Calculations on B_{Si}–O_{N} in sinoite (Si2N2O) (charge +1, spin 1/2, about C1 symmetry, nucleus: B with 1 O at 1.35 Å and 2 N at 1.44 to 1.55 Å, part of the defect, 1.55 Å from the atom with the most spin) with DD-PBE0 on HSE06 geometries yield an a_iso(¹¹B) of -23.8 MHz, a ¹¹B anisotropic hyperfine constant b (A∥ = a + 2b) of 2.93 MHz, a boron-11 quadrupole coupling constant (QCC) of 3.52 MHz and a spin density integrated over the atom's Voronoi cell of -0.011 electrons. Calculations on a Si atom (bonded to H, and to 2 Si and 2 Ti of the surface) of intact adsorbed SiH3 on clean C54-TiSi2(001) (coverage 0.64 × 10¹⁴ cm⁻²) with r2SCAN ΔSCF on r2SCAN+rVV10 geometries (remark: its lab check passed, but had no case like this; the thin slab distorts; the surface is metastable, as it has a lower form) yield a BE(Si 2p3/2) relative to the Fermi edge with single-line experimental calibration of 100.02 eV, a Si 2p3/2 core-level shift with respect to the substrate line of 1.04 eV, a Si 2p3/2 CLS in the initial-state approximation, relative to the substrate peak of 0.62 eV and a final-state contribution to the Si 2p3/2 core-level shift relative to the substrate peak of 0.42 eV. With transition-state theory on HSE06-D3(BJ)//r2SCAN+rVV10 with a CCSD(T) cluster correction, we obtain for the etch step (*Si)2(*SiH)Si• + HBr(g) → (*Si)2(*SiH)SiBr + H(g) (the dangling bond taking Br from HBr) on H/Si(100)-(2×1) with H-Si-Si-H dimers (A_cell = 1.18 nm²) (remark: this method missed its lab check on barriers; semilocal DFT tends to lower or remove radicals' barriers) a log10 of the elementary-step rate per free surface site in s⁻¹ from the gas at p = 1 Torr and T = 25 °C of -3.1, a log10 of the elementary-step rate per free surface site in s⁻¹ from the gas at p = 1 Torr and T = 250 °C of 0.0, a log10 of the elementary-step rate per free surface site in s⁻¹ from the gas at p = 1 Torr and T = 600 °C of 1.9, a log10 of the rate constant in s⁻¹ for reaction from the adsorbed state at 25 °C of 4.3 and a log10 of the rate constant in s⁻¹ for reaction from the adsorbed state at 250 °C of 8.4. With RPBE//r2SCAN+rVV10, we obtain for the reaction Hf* + 4 F* + SiCl4(g) → Hf vacancy + HfF3Cl(g) + SiFCl3(g) at a top Hf atom (originally bonded to 6 F; already out on the surface, 6.3 Å from its lattice site) on fluorine-terminated m-HfO2(-111) with a F surface density of 18.3 nm⁻² (rebuilt surface, 1.31 nm² simulation cell) (remark: r2SCAN+rVV10 missed its lab check on which materials etch; the surface has many rebuilt forms, and lower ones may exist; the surface is metastable, as it has a lower form) an overall reaction energy per atom removed of 0.65 eV. Calculations on the aqueous reaction [Ru(C2H7NO)(H2O)4]2+ + H2O ⇄ [Ru(C2H7NO)(OH)(H2O)4]+ + H+ (ligand, in any protonation state: ethanolamine) with ωB97M-V/C-PCM//B3LYP-D4 with no outer waters and a literature proton hydration energy (remark: the same calculation in ωB97M-V/SMD missed its lab check) yield an acid ionization constant (pK_a) at 25 °C of 8.5. With RPBE//rev-vdW-DF2, we obtain for Al(iPr-amd)(CH3) adsorbed on Al/Cu-terminated θ-CuAl2(101) (iPr-amd: N,N'-diisopropylacetamidinate) (remark: the same calculation in rev-vdW-DF2 missed its lab check) a formation energy w.r.t. Al(s) + CH4(g) + NH3(g) + H2(g) of 8.35 eV. Calculations on zinc-blende-type AlN alloyed with Be and Ti at cation fractions of 12.5% and 12.5%, respectively (zero stress, one Al36Be6Ti6N48 special quasirandom structure (SQS)) with r²SCAN (remark: not checked against measurements) yield a unit-cell edge length a of 4.358 angstrom. Calculations on As_{Si}–S_{O} in alpha-quartz SiO2 (ground-state structure at each charge state q) with r²SCAN (remark: the supercell may bias an open shell's anisotropy; not checked against measurements) yield a rate of change of formation energy with (001) in-plane biaxial tensile strain at charge 0 of -103 meV/%, a minimum ∂E_form/∂ε over orientations, uniaxial tension along [100] with lateral relaxation, charge state 0 of -58 meV/% and a strain sensitivity of the defect formation energy under [100] uniaxial tensile stress, signed maximum over orientations (q = 0) of -33 meV/%. With PBEsol on HSE06 geometries, we obtain for Co on Zr's site in monoclinic ZrO2 (P21/c) (charge -1, spin 2, about C1 symmetry, nucleus: Zr with 7 O at 2.05 to 2.29 Å, 3.82 Å from the atom with the most spin) (remark: hardly checked against measurements for such a metal; the isotropic part is numerically unsure by about 3 MHz; the isotropic part lacks core polarization) a ⁹¹Zr Fermi contact term A_iso of -5.90 MHz. With rev-vdW-DF2 on r2SCAN+rVV10 geometries, we obtain for the reaction In-O + H2 → In-H + H-O of one molecule with one In-O bond in a-In2O3 (for one 2.24 Å bond chosen as representative, with 6 O around the In under attack and 4 In around the leaving O, at 97°, 99° and 111° to the bond) (remark: barely checked against measurements; a learned potential made the glass; probably about 0.2 eV too low, to judge by coupled cluster on molecules; the search is unsure in glasses with a metal; reducing the cations instead may be far more favourable) an energy of the transition state with respect to the separated reactants (free molecule and glass) of 1.83 eV and an activation energy Ea from the lowest-energy pre-reaction state at the bond of 0.42 eV. Calculations on the ligand transfer F* + BBr3 → Br* + BFBr2, which hands Br to a top Sc atom (originally bonded to 5 F) on five-coordinate site of ScF3(100) (1.62 nm² slab cell) with r2SCAN+rVV10 (remark: this method missed its lab check on barriers; a higher saddle may lie on the way; a lower path may exist; a more strongly bound state lies off this path; the saddle covers only a later part of the step) yield an overall barrier including desorption (largest rise from any state to a later one) of 1.45 eV. With harmonic transition-state theory on rev-vdW-DF2, we obtain for the reaction cyclo[C(CHCH2)CHCHCHCH]* → cyclo[C(CCH2)CHCHCHCH]* + H* on Ni-terminated δ-Ni2Si(100) (axes b < a < c) precovered with 15.3 Si per nm² (slab cell with a surface area of 1.05 nm²) (remark: this method missed its lab check on clean surfaces' barriers; the barrier may be too high, as the path starts above the reactants' lowest state) a log10 of the forward rate constant in s⁻¹ at 200 °C of -3.7, a log10 of the forward rate constant in s⁻¹ at 300 °C of -0.8 and a log10 of the forward rate constant in s⁻¹ at 400 °C of 1.3.